{"formula": "ZrPbTeSe6", "sg": "Cm", "xc": "PBEsol", "remark": "doubtful: the cell and its end members may not have kept one structure", "energy of mixing from Pb2TeSe6 and Zr2TeSe6 in the C2/m structure [meV/atom]": 66.14}